[transition-state theory on r2SCAN+rVV10] clean TiN(100) surface, reaction Ru(acac)2(CO)2 → Ru(acac)(CO)2* + acac* (Ru(acac)2(CO)2 = bis(acetylacetonato)dicarbonylruthenium), 1.78 nm² cell, gas at 10 Pa (remark: this method missed its lab check on sticking probabilities; from a constrained structure, not a true saddle; the adsorbed molecule has a nearly broken bond; with estimated vibrations): log10 of the site-normalised net rate (s⁻¹) at 150 °C, parallel reactions not considered = -34.1, log10 of the site-normalised net rate (s⁻¹) at 250 °C, parallel reactions not considered = -25.5, log10 of the site-normalised net rate (s⁻¹) at 350 °C, parallel reactions not considered = -19.6, log10 of the site-normalised net rate (s⁻¹) at 450 °C, parallel reactions not considered = -15.4
[transition-state theory on rev-vdW-DF2//r2SCAN+rVV10] a-HfO₂ (6.7 OH/nm²), reaction O-[C4H12NSi]* + MoO2Cl2 → O-MoO2Cl* + [C4H12NSi]Cl at a full inhibitor layer of bis(dimethylamino)dimethylsilane (bound by SiMe2(NMe2)2 + H* → SiC4H12N* + C2H7N; 1.7 per nm²), less one molecule per cell,, 1.19 nm² cell, gas at 10 Pa (remark: not checked against measurements; one patch of a glass that a learned potential made; with estimated vibrations): log10 of the forward rate constant from the adsorbed state (s⁻¹) at 400 °C = -0.6